Simulation summary

We ran r2SCAN on YMg₂Cu₉ (P6₃/mmc, No. 194) (r2SCAN-relaxed structure) and found that its Sharvin conductance per unit area through the (0001) plane is 0.766 ×10¹⁵ S/m², its Sharvin conductance per unit area through the (101̄0) plane is 0.424 ×10¹⁵ S/m², its Sharvin conductance per unit area through the (112̄0) plane is 0.436 ×10¹⁵ S/m² and its Sharvin conductance per unit area through the (101̄1) plane is 0.463 ×10¹⁵ S/m².
When CaAu₂ (Imma, No. 74) is calculated with TASK (remark: not checked against measurements), the Sharvin conductance per unit area through the (001) plane is 0.484 ×10¹⁵ S/m², the Sharvin conductance per unit area through the (100) plane is 0.494 ×10¹⁵ S/m², the Sharvin conductance per unit area through the (010) plane is 0.355 ×10¹⁵ S/m², the Sharvin conductance per unit area through the (110) plane is 0.486 ×10¹⁵ S/m², the Sharvin conductance per unit area through the (101) plane is 0.500 ×10¹⁵ S/m² and the Sharvin conductance per unit area through the (011) plane is 0.424 ×10¹⁵ S/m².
When TaIr (Pmma) is calculated with HSE06 (remark: not checked against measurements; the lattice has imaginary phonons at 295 K in one or more functionals), the Sharvin conductance per unit area through the (001) plane is 0.709 ×10¹⁵ S/m², the Sharvin conductance per unit area through the (100) plane is 0.611 ×10¹⁵ S/m², the Sharvin conductance per unit area through the (010) plane is 0.955 ×10¹⁵ S/m², the Sharvin conductance per unit area through the (110) plane is 0.953 ×10¹⁵ S/m², the Sharvin conductance per unit area through the (101) plane is 0.709 ×10¹⁵ S/m² and the Sharvin conductance per unit area through the (011) plane is 0.957 ×10¹⁵ S/m².
When ScPtGa (Pnma, No. 62) is calculated with TASK (remark: not checked against measurements), the Sharvin conductance per unit area through the (111) plane is 0.563 ×10¹⁵ S/m² and the mean ballistic G/A, averaged over all planes is 0.541 ×10¹⁵ S/m².
We ran PBEsol on Sc₃OsC₄ (Immm, No. 71) (remark: not checked against measurements; the lattice has imaginary phonons at 295 K in one or more functionals) and found that its Sharvin conductance per unit area through the (111) plane is 0.476 ×10¹⁵ S/m² and its mean ballistic G/A, averaged over all planes is 0.446 ×10¹⁵ S/m².
When CaAg2 (Imma) is calculated with r2SCAN with spin–orbit coupling (remark: not checked against measurements), the Sharvin conductance per unit area through the (111) plane is 0.525 ×10¹⁵ S/m² and the mean ballistic G/A, averaged over all planes is 0.489 ×10¹⁵ S/m².
When YCoGe₂ (Cmcm, No. 63) is calculated with RPBE (remark: not checked against measurements), the Sharvin conductance per unit area through the (111) plane is 0.648 ×10¹⁵ S/m² and the mean ballistic G/A, averaged over all planes is 0.551 ×10¹⁵ S/m².